Simulation summary

rhombohedral MgZnC₂N₄ (R3̄m), periodic 1/1 multilayer by LC-ωPBE => calculated band gap 9.58 eV
TiPdAu (Cmmm), 1 + 1 superlattice by LDA => calculated band gap 0.00 eV
orthorhombic Pb₂Sb₂O₄ICl (Amm2) by MACE-MPA-0 (machine-learned potential) => volume 21.5 Å³/atom
ZrNbCN (Pmma) by r2SCAN => formation energy -1.21 eV/atom